- WSn₃S₃Se₅ (Pm, No. 6): TASK density of states within about 0.4 eV of the Fermi energy 0.234 states/eV per atom
- ordered VSnS₃.₅Se₀.₅ (P3m1, No. 156): optB86b-vdW density of states within about 0.4 eV of the Fermi energy 0.401 states/eV per atom, spin polarisation of the electronic states near the Fermi level 77.38 %, maximum spin magnetic moment on a single atom 1.130 μB
- Sr₂Fe₃O₅ (Cmmm, No. 65), opposite spins on successive (100) layers: r2SCAN density of states within about 0.4 eV of the Fermi energy 0.268 states/eV per atom, maximum spin magnetic moment on a single atom 3.531 μB, ΔE relative to the FM-initialized calculation 21.57 meV per Fe atom
- TaSn₃SSe₇ (P3m1, No. 156), biaxially strained by -1% in the (0001) plane: LDA density of states within about 0.4 eV of the Fermi energy 0.220 states/eV per atom
- ordered Sn₀.₃₇₅Si₀.₆₂₅C (P3m1, No. 156), at a pressure of 0.5 GPa: SOGGA density of states within about 0.4 eV of the Fermi energy 0.186 states/eV per atom
- WSi₂ (Pnma, No. 62), biaxially strained by -0.8% in the (001) plane: LDA density of states within about 0.4 eV of the Fermi energy 0.105 states/eV per atom, strain energy per atom 2.694 meV/atom, half-trace of the in-plane stress tensor (compression negative) -3.878 GPa
- ScTaZn₄ (P6₃mc, No. 186): PBEsol density of states within about 0.4 eV of the Fermi energy 0.955 states/eV per atom, modulus of rigidity (Hill average) 66.87 GPa, isotropic Young's modulus in the Voigt–Reuss–Hill (VRH) scheme 170.3 GPa, C11 217.3 GPa, C12 82.64 GPa, C13 77.55 GPa
- ordered TiS₀.₈Se₁.₂ (Cm, No. 8), Cm ordered phase, 47% dissimilar pairs: rev-vdW-DF2 density of states within about 0.4 eV of the Fermi energy 0.338 states/eV per atom, total energy with respect to the C2/m configuration with 53% unlike-atom pairs -2.936 meV/atom